[PBEsol] KNaZnO2 (C2/c), (001) surface, 8.9 Å film: calculated band gap = 1.7 eV
[HISS] TiMo2S6 (Cm) (remark: doubtful): calculated band gap = 0.6 eV
[HSE06] CaMnRuGe2 (I-4m2), (100) surface, 8.0 Å film: calculated band gap = 0.0 eV
[MS1] chalcopyrite cadmium tin phosphide (I-42d): calculated band gap = 0.7 eV [experiment: band gap = 1.17 eV (chalcopyrite, direct, lowest interband transition A)]
[TPSS] Zr2Nb3Fe (R-3m): calculated band gap = 0.0 eV
[rMS-RPBEl] Ti3Ir (Fm-3m), (110) surface, 11.0 Å film: calculated band gap = 0.0 eV [experiment: bulk Ti3Ir (A15, Pm-3n): band gap = 0 eV (a metal, no gap)]
[HSEsol] InGeTe3 (R-3), sheet, 2 layers: calculated band gap = 1.4 eV
[PBEsol+DMFT] CrCoPt2 (P4/mmm): calculated band gap = 0.0 eV
[OFR2] Co8Fe4Si3Ge (Pm-3m): calculated band gap = 0.0 eV
[r²SCAN] WTi2VO8 (Cmmm) (remark: not the ground state): calculated band gap = 0.0 eV
[r2SCAN+rVV10] Ti2Cr (I4/mmm), (1 0 1) surface plane, 8.7 Å thick layer: calculated band gap = 0.0 eV
[PBEsol] TiNbRu3Al (Amm2): calculated band gap = 0.0 eV
[HISS] ScSe2 (C2/m): calculated band gap = 1.3 eV
[PBEsol] ScCuGa2 (Cmcm), (0 0 1) surface plane, 9.5 Å thick layer: calculated band gap = 0.0 eV
[GW (G₀W₀@HSE06)] BaSr5ZrO8 (Immm): calculated band gap = 5.4 eV
[LDA] Ti4VPd3 (P4/mmm), (1 1 0) surface plane, 8.1 Å thick layer: calculated band gap = 0.0 eV
[PBEsol] InSbS3Se (P1): calculated band gap = 1.3 eV
[HSE06] Ba2Hf3O8 (C2/m), (1 1 0) surface plane, 5.7 Å thick layer: calculated band gap = 4.5 eV
[PBEsol] SrAu3Si2 (C2/m), (1 0 0) surface plane, 14.6 Å thick layer: calculated band gap = 0.0 eV
[HSE06] Ir3RhAl4 (I4/mmm): calculated band gap = 0.0 eV
[PBEsol] YVGe (P4/nmm), (1 0 0) surface plane, 5.8 Å thick layer: calculated band gap = 0.0 eV
[HSE12s] LaNiCu2 (P-1), (0 0 1) surface plane, 18.0 Å thick layer: calculated band gap = 0.0 eV
[HSE06] CsRb3TeSSe4 (Cm): calculated band gap = 1.9 eV
[LDA] Ga2S2Te (Cc): calculated band gap = 1.5 eV
[SG4] SrPtAl2Si (Fmm2): calculated band gap = 0.0 eV
[rMS-RPBEl] PtAg2Cu3 (Pmmm), (1 1 0) surface plane, 4.4 Å thick layer: calculated band gap = 0.0 eV
[r2SCAN-L] AcAt3, (0001)-oriented film, about 12 Å thick, with bromine in place of the outermost astatine: calculated band gap = 2.5 eV
[evGW0@r2SCAN] Zn3Cd2HgTe6 (Cm): calculated band gap = 1.6 eV
[OFR2] Ca8PtIn2 (C2/m): calculated band gap = 0.0 eV
[HISS] Mg6Pd5Sn (Immm): calculated band gap = 0.0 eV
[r²SCAN] Cu3In2 (P-3m1): calculated band gap = 0.0 eV
[r2SCAN+D3(BJ)] HfWN (P3m1), (11-20) surface plane, 7.8 Å thick layer: calculated band gap = 0.0 eV